DFT results

Within HSE06@PBE, monoclinic YTaO₄ (yttrium tantalum oxide) [P2₁/c] is found to have a theoretical band gap of 4.65 eV. In experiments on YTaO4 (phase not stated), the optical gap is 5.0 eV (luminescence excitation spectrum).

ScNbSi2 [Pmn21] was studied in MS2, where its theoretical band gap equals 0.00 eV.

cubic AlAs was studied in LAK, where its theoretical band gap equals 2.19 eV. Measurements on it find a band gap of 2.16 eV (approximate).

monoclinic Na₈TiSn₃O₁₂ (sodium titanium tin oxide) [C2] was studied in PW91, where its theoretical band gap equals 2.90 eV.

The (100) surface plane of monoclinic YSc₄N₅ (yttrium scandium nitride) [C2/m] (18.8 Å slab) was studied in rev-vdW-DF2, where its theoretical band gap equals 0.28 eV.

Within HSE06@PBE, the (11-20) surface plane of rhombohedral InAlPAs [R3m] (6.2 Å slab) is found to have a theoretical band gap of 1.12 eV.

A sheet of AlSe [C2/m] (4 layers) was studied in PBE0@PBE, where its theoretical band gap equals 2.68 eV.

The (110) surface plane of cubic intermetallic LiRhAl₂ [Fm-3m] (6.4 Å slab) was studied in r2SCAN, where its theoretical band gap equals 0.00 eV.